InGaZnO₄ (amorphous, OH coverage 6.9 nm⁻²), reaction O-H* + GaMe3 → O-GaMe2* + CH4 (first ligand exchange), 1.16 nm² cell by r²SCAN+rVV10 (remark: one patch of a glass that a learned potential made) => saddle-point distance R(H···C) of the bond formed in the reaction 1.35 Å, saddle-point distance R(Ga···O) of the bond formed in the reaction 2.98 Å, TS bond length of the scissile O-H bond 1.29 Å, TS bond length of the scissile Ga-C bond 2.22 Å, lower bound on the imaginary barrier frequency ω‡ 1038 cm⁻¹
Zn atom dissolved interstitially in amorphous TaB₂, relaxed from the largest voids, mean over sites by r²SCAN (remark: a learned potential made the glass) => electrons lost by Zn at the lowest-barrier hop's transition state (Bader analysis) 0.10 e, Bader volume of Zn at the saddle point of the lowest-barrier hop 12.0 Å3, local moment on the Zn atom at the top of the lowest migration barrier 0 μB, shortest interatomic distance to Zn at the saddle point of the minimum-barrier jump 2.00 Å
interstitial H in amorphous In-Ga-Zn-O with an In:Ga:Zn atomic ratio of 1:4:1, mean over samples by HSE06 + transition-state theory with r²SCAN prefactors (remark: a learned potential made the glass; the activation energy is too high, to judge by measurements) => log D (base 10, D in cm²/s) at 100 °C with E_F pinned at the CBM and trapping in the -1 charge state -19.7
dissociation of adsorbed RhCl₃ into adsorbed RhCl₂ and Cl on B-precovered Rh(111) (23.8 B atoms per nm²), 1.01 nm² cell by optB88-vdW//rev-vdW-DF2 (remark: the same calculation in rev-vdW-DF2 missed its lab check on clean surfaces' barriers; the surface itself rearranges; the layer rearranges into a lower form than its reference; an adsorbed state may be short-lived; it may split as it lands; the layer has a lower arrangement that the search missed; the saddle has no imaginary mode on a rigid slab; counts from the reactant's rearranged layer; the saddle is mainly another motion than the bond's breaking) => energy barrier for the surface reaction from the adsorbed initial state 0.01 eV
hydroxylated m-HfO₂(001) at a bridging OH coverage of 7.6 nm⁻², F atom (in C4HF6; bonded to C; F-C 1.30 Å; one of 2 alike) of reacted hexafluorobutadiene (turned into C4HF6 (with H from the slab, on Hf and O)), coverage 0.95 per nm² by HSE06 ΔSCF on r²SCAN+rVV10 geometries (remark: not checked against measurements; other products may be lower) => ΔBE F 1s vs. gaseous C₄F₆ reference (F bonded to C, r(F–C) 1.31 Å) -0.62 eV
cleavage of SiCl₄* into SiCl₃* and Cl* on CoSi(100) with Co/Si termination and 1.9 preadsorbed EtCp per nm², 1.56 nm² cell by rev-vdW-DF2 (remark: this method missed its lab check on clean surfaces' barriers; DFT didn't follow the whole path; the clean surface's cell may differ in width) => transition-state destabilisation relative to the clean surface, both energies referenced to the gas (positive = less stable) -0.01 eV
amorphous indium gallium oxide with an atomic In:Ga ratio of 1:2, O atom (bonded to 3 In and 1 Ga; 2.74 Å from the defect) at an O vacancy (charge 0; the missing O was bonded to 2 In and 2 Ga; nearest metals Ga at 1.5 Å, In at 1.8 Å, In at 2.2 Å, Ga at 2.5 Å and Ga at 3.7 Å) by r²SCAN (remark: such values missed their lab check; a learned potential made the glass) => ¹⁷O C_Q 4.05 MHz, quadrupolar asymmetry 0.41
hydroxyl-covered (0001) face of alpha-Al₂O₃ with 15.3 bridged OH groups/nm², band of the bend of CH bonded to two C and Ru (mixed with the C-C stretch of CH2 bonded to two C; the 7th highest in wavenumber of 7 such; 3 modes per cell) at the reacting site after the step Ru(chd)(CO)3 → Ru(chd)(CO)2* + CO (chd = 1,3-cyclohexadiene), 1.4 nm² cell by r²SCAN+rVV10 (remark: such values missed their lab check in r2SCAN+rVV10; the product may have lower forms) => harmonic vibrational frequency of the band's lowest mode 848 cm⁻¹, ω_harm (highest mode of the band) 864 cm⁻¹
Ge(111) with one H on every top Ge atom after H→F exchange of 7.2 per nm², removal of one surface atom as GeF(g), 1.25 nm² cell by HSE06//r²SCAN+rVV10 (remark: not checked against measurements; an upper bound) => lowest-energy removal cost among the sites examined, any ligands taken off the surface 4.38 eV
initially bare tetragonal SrTiO3(001), TiO2-ended, after adsorbing 2.5 HF per nm², 1.21 nm² cell by r²SCAN+rVV10 (remark: a rebuilt layer, which a real surface needn't reach) => broken backbonds per supercell 6
Co atom dissolved interstitially in amorphous As₂Se₃, charge +1, Fermi level at mid-gap, mean over cells' lowest sites by PBEsol on r²SCAN geometries (remark: not checked against measurements; a learned potential made the glass; the guest binds to a flaw of the glass in some cells; this method may prefer other sites) => solution energy with bulk cobalt as the reference state 0.09 eV, solution energy relative to an isolated Co atom -5.73 eV
O vacancy near an interface of the HfO₂/SiO₂/Si(110) stack, 0.3 Å into the amorphous SiO2 from interface 2, the first interface of SiO2 with HfO2, at a site bonded to 1 Hf + 1 Si by HSE06 (remark: one site in one model; this method missed its lab check) => isotropic 177Hf hyperfine splitting constant of the atom bearing the most spin density, in the +1 charge state 190.4 MHz
ZrSiO4 (I41/amd), vanadium (V, which isn't a vacancy) on Zr's site by DD-RSH-CAM (remark: less sure for a partly filled d or f shell; this method missed its lab check) => (+1/0) thermodynamic transition level above the valence band edge 1.03 eV, (+1/0) thermodynamic transition level below the conduction band edge 6.96 eV, (0/-1) thermodynamic transition level above the valence band edge 2.51 eV, (0/-1) thermodynamic transition level below the conduction band edge 5.49 eV, (-1/-2) thermodynamic transition level above the valence band edge 5.75 eV, (-1/-2) thermodynamic transition level below the conduction band edge 2.25 eV
amorphous indium zinc oxide with an atomic In:Zn ratio of 2:1, hydroxyl's O at interstitial H (charge +1) by r²SCAN with half a core hole (remark: such values missed their lab check; a learned potential made the glass; some sites aren't minima in HSE06; some sites include a lasting rearrangement of the glass) => ⟨E_onset⟩ of the O K edge (mean of 32 sites, σ_abs = 0.25 Mb, broadening 1 eV, aligned to exp. ZnO peak) 533.28 eV, lowest O K-edge XAS onset energy among 32 sites (at a cross section of 0.25 Mb, broadened by 1 eV, aligned to the experimental ZnO peak) 532.27 eV, photon energy at which the O K-edge absorption cross-section rises to 0.25 Mb (highest of 32 sites, 1 eV broadening, calibrated on the experimental ZnO peak) 534.12 eV, standard deviation (1σ) of the O K-edge absorption onset over 32 sites 0.41 eV, 5-site average of the K-shell photoabsorption threshold E_th of O in 2-fold In coordination (0.25 Mb crossing, 1 eV smearing, calibrated to the experimental ZnO peak position) 532.81 eV, onset energy of oxygen K-shell absorption (0.25 Mb crossing, 1 eV spectral broadening, calibrated with the measured ZnO peak, average of the 10 atoms with bonds to 2 In and 1 Zn) 533.35 eV
oxidation of Ge(OH)F₂–SiH₃ (SiGe model cluster) at the Ge–Si bond by CH3COOOH(aq), 3 further explicit waters, etchant at 1 mol/L, an alternative to the lowest path found, multistep oxidation by r²SCAN-D4/SMD//B3LYP-D4 (remark: this method missed its lab check; rough, as a constrained structure stands in for a saddle; ωB97M-V's barriers for Ge and SiGe are far above those from measured etch rates) => largest free energy barrier at 25 °C measured from the reactants or any preceding minimum 38.6 kJ/mol
InF3(01-12), ligand transfer F* + SiCl4 → Cl* + SiFCl3, which hands Cl to a top In atom (originally bonded to 6 F; already with 2 Cl in place of as many F), 1.17 nm² cell by ωB97M-V//r²SCAN+rVV10 (remark: r2SCAN+rVV10 missed its lab check on barriers; a higher saddle may lie on the way; the saddle covers only a later part of the step) => barrier height measured from the adsorbed state 1.35 eV, ΔE_TS (relative to the separated reactants) 0.89 eV, overall barrier height with desorption, max(E_j − E_i) for state j after state i 1.35 eV
interstitial O in amorphous Ga-Zn-O with an Ga/Zn atomic ratio of 2/1 by HSE06 (remark: a learned potential made the glass; not checked against measurements; a lower hop is often missed) => standard deviation over sites of the lowest single-hop barrier (charge -2, the spare oxide ion moves on) 0.39 eV
amorphous 1:1:2 indium-gallium-zinc oxide, O atom (of a hydroxyl; neighbours Ga at 1.85 Å (which has 4 O), In at 2.16 Å (5 O); H at 0.990 Å; 0.99 Å from the defect) at interstitial H (charge +1; as a hydroxyl; nearest metals Ga at 2.4 Å, Ga at 2.6 Å, In at 2.8 Å, Zn at 3.1 Å and In at 3.3 Å) by LAK with a full core hole on r²SCAN geometries (remark: such values missed their lab check; a learned potential made the glass) => O K-edge onset energy relative to that of the same atom in the defect-free cell 2.48 eV, defect-induced shift of the same atom's O K-edge absorption centroid 0.80 eV
amorphous 3:1:1 indium-gallium-zinc oxide, In atom (bonded to 6 O; 3.39 Å from the defect) at interstitial H (charge -1; as H on metal; nearest metals Zn at 1.7 Å, In at 1.8 Å, Zn at 2.8 Å, Ga at 3.1 Å and In at 3.2 Å) by LAK on r²SCAN geometries (remark: such values missed their lab check, which had only other elements; a learned potential made the glass; usually not the lowest form at this charge) => ¹¹⁵In quadrupolar coupling constant C_Q -164 MHz
Ta (Im3̄m), Brᵢ, most stable site, Br next to 6 Ta by r²SCAN => smallest ħω of the three localized Br modes in a rigid host lattice 28 meV, second-lowest of the three local vibrational mode energies of Br (host atoms fixed) 28 meV, highest Br vibrational frequency ħω in the rigid-lattice approximation 43 meV
reaction SiHCl₃* → SiHCl₂* + Cl* on Ru/Si-terminated CsCl-type RuSi(110) with 16.5 Ru per nm² preadsorbed, 0.97 nm² cell by r²SCAN+rVV10//rev-vdW-DF2 (remark: the same calculation in rev-vdW-DF2 missed its lab check on clean surfaces' barriers; the program warned about an electronic state; the saddle is mainly another motion than the bond's breaking; the clean surface's value is doubtful; further bonds break past the saddle) => transition-state destabilisation relative to the clean surface, both energies referenced to the gas (positive = less stable) -1.20 eV
NTa₂ (P3̄m1), isolated 1.78 nm thick (101̄0) slab, 20 atomic layers, both faces Ta-terminated and cut 0.89 Å above the next Ta layer, 300 K, current along [0001] by PBEsol + non-self-consistent spin-orbit coupling on rescaled r²SCAN geometries (remark: not checked against measurements; functionals differ widely on its moments) => Sharvin conductance per width G_Sh/W at a Fermi-level offset of -0.2 eV 14.1 G₀/nm, Sharvin conductance per width G_Sh/W at a Fermi-level offset of -0.1 eV 14.7 G₀/nm, Sharvin conductance per width G_Sh/W at a Fermi-level offset of +0.1 eV 14.6 G₀/nm, Sharvin conductance per width G_Sh/W at a Fermi-level offset of +0.2 eV 14.3 G₀/nm
pristine Cu₂O(111), ordered monolayer of the carboxylic acid C12H25NO2 (R-COOH → RCOO* + H*, R = 11-aminoundecyl, H* on a surface anion), 3.23 molecules per nm², 1 per cell by r²SCAN+rVV10 on rev-vdW-DF2 geometries (remark: not checked against measurements; a non-stoichiometric surface may be more stable; protons moved, so the layer isn't quite the equation's product; includes a rearrangement of the surface) => SAM formation energy per molecule vs the unfunctionalized surface and gas-phase precursor (negative if exothermic) -2.49 eV
amorphous 10:1:1 indium-gallium-zinc oxide, O atom (bonded to 4 In; 3.23 Å from the defect) at an O vacancy holding two H (charge 0; as two H on metals; the missing O was bonded to 2 Ga and 1 Zn; nearest metals Ga at 1.6 Å, Ga at 2.1 Å, Zn at 2.1 Å, Ga at 3.2 Å and In at 3.5 Å) by LAK on r²SCAN geometries (remark: such values missed their lab check; a learned potential made the glass; includes a lasting rearrangement of the glass) => ¹⁷O C_Q -1.81 MHz